Calculated properties

| Crystal | Space group | Functional | Calculated minimum vertical band gap [eV] |
|---|---|---|---|
| ScInO3 | R32 | vdW-DF-cx | 3.133 |